{"compound": "Ba/Nb co-doped orthorhombic Pbcn ZrO2 with 6.25% Ba and 12.5% Nb on the cation sites", "system": "fully relaxed, single Zr26Nb4Ba2O64 SQS", "method": "r²SCAN", "remark": "not checked against measurements", "relative energy (polar Pca2_1 phase = 0) [meV per formula unit]": -11.6}
{"compound": "clean, distorted cubic TaN(100) surface", "system": "Cl atom (bonded to Si) of intact adsorbed Si2Cl6, coverage = 0.65/nm2", "method": "r2SCAN on r2SCAN+rVV10 geometries", "remark": "the thin slab distorts; the surface is metastable, as it has a lower form; partly dissociated, with a bond stretched by over 18%", "Cl Bader charge (ground state) [e]": -0.73}
{"compound": "quartz (SiO2)", "space_group": "P3221, #154", "system": "Ga-Mg pair (GaSi–MgSi), global-minimum configuration found for each charge state", "method": "r²SCAN", "remark": "depends on the cell's size; not checked against measurements", "algebraically smallest eigenvalue of Pij, the elastic dipole tensor, in the -1 charge state with EF at the valence-band edge (positive if the crystal expands) [eV]": -10.2, "middle principal elastic dipole moment at charge -1, Fermi level at VBM (sign convention: positive expands the crystal) [eV]": 11.7, "maximum eigenvalue of the elastic dipole tensor Pij for q = -1 and EF = E_VBM (positive = expansive) [eV]": 15.7}
{"compound": "Si3N4 on the polar faces of GaN", "system": "Ga atom (bonded to 4 N at 1.84 to 1.96 Å; 1.8 Å from the defect's centre; 1.5 Å into the GaN from the interface at the N face (000-1) of GaN) at an N dangling bond (backed by three Ga) (charge -1; 0.9 Å into the GaN from the interface at the N face (000-1) of GaN) in a stack", "method": "PBEsol ΔSCF on HSE06 geometries", "remark": "atoms' shifts narrowly missed their lab check; one small model of the interface", "Ga 2p XPS peak shift towards higher binding energy from the mean peak position inside defect-free GaN [eV]": -0.53, "initial-state component of the Ga 2p binding-energy shift, referenced to the average peak position inside the pristine GaN [eV]": -0.52, "Ga 2p final-state shift vs. the average peak position in the interior of the pristine GaN [eV]": -0.01}